DFT results

compound	symmetry	case	functional	remark	result
BaV(BO3)2	R-3	-	r²SCAN	the magnetic order is undecided	net magnetic moment μ 0.10 μ_B/atom
MgF2·5H2O	P-1	-	r²SCAN	-	r2SCAN electronic dielectric constant 2.02
half-Heusler TiPtSn	-	NSP calculation	r²SCAN	-	mass per unit volume 10.14 g/cm³; atomization energy per atom 5.48 eV atom⁻¹
SrCaP₂Se₆	R3, #146	-	HSEsol	-	ΔEf -1.01 eV atom⁻¹
Ca₂YGe₂Si₂	P-4m2, #115	-	r²SCAN	-	ΔEf -0.65 eV atom⁻¹
Zn₃SnO₂N₂	Pm, #6	-	HSE06	-	theoretical Eg 1.02 eV
LiNd₂BiO₆	P2₁/c, #14	-	r²SCAN	-	mass per unit volume 7.50 g/cm³; energy above the convex hull of competing phases 25 meV/atom
Y₆Co₂Sn	Immm, #71	-	r²SCAN	-	net magnetic moment μ 0.02 μ_B/atom
ordered Ga₀.₅Al₀.₅Sb	P-4m2, #115	-	r²SCAN	-	atomic volume 29.2 Å3/atom
rock-salt KCl	Fm-3m	-	r2SCAN+rVV10	-	net magnetic moment μ 0.00 μ_B/atom
CaNi₂GeAs	P4/nmm, #129	-	r2SCAN+rVV10	-	theoretical Eg 0.00 eV
Lu₂Co₂AlSi₃	Cm, #8	-	r²SCAN	-	net magnetic moment μ 0.00 μ_B/atom